Computed values

At the hybrid DFT (HSE06) level, the (10-10) face of Ge1 In1 O3 (P-31m, no. 162) (film 4.6 angstroms in thickness) shows an E_vac − E_VBM of 6.03 eV.